DFT results

## CaZn (Cmcm), +3.6% shear strain between [100] and [010]
WC results
density of states within about 0.2 eV of the Fermi energy: 0.814 states/eV per atom

## V₂Fe₃Al (P4/mmm)
PBEsol+SOC results
density of states within about 0.2 eV of the Fermi energy: 0.849 states/eV per atom
highest spin moment of any atom: 0.835 Bohr magnetons
largest absolute orbital contribution to an atom's magnetic moment: 0.009 Bohr magnetons

## Pd5Ag2Te (I4mm), +1.2% uniaxial strain along [001]
HISS results
density of states within about 0.2 eV of the Fermi energy: 0.224 states/eV per atom
E(ε) − E(0): 0.661 meV atom⁻¹
uniaxial stress (tension positive): 0.858 GPa

## LuIrFeB2 (I-4m2)
MVS results
density of states within about 0.2 eV of the Fermi energy: 0.429 states/eV per atom

## Bi2Te3-type indium sesquitelluride
LDA (VWN) results
density of states within about 0.2 eV of the Fermi energy: 0.322 states/eV per atom

## Fe₆InSi (R-3m), spins ferromagnetic
hybrid DFT (HSE06) results
density of states within about 0.2 eV of the Fermi energy: 0.311 states/eV per atom
spin polarization P close to the Fermi level: -34.38 %
highest spin moment of any atom: 2.837 Bohr magnetons

## TiIr₂ (Cmmm)
HSEsol results
density of states within about 0.2 eV of the Fermi energy: 0.422 states/eV per atom

## Au₃AgIn₃Sb₂ (I-4m2), -2% biaxial strain in the (110) plane
hybrid DFT (HSE06) results
density of states within about 0.2 eV of the Fermi energy: 0.234 states/eV per atom
average in-plane stress (σxx + σyy)/2 (tensile > 0): -1.453 GPa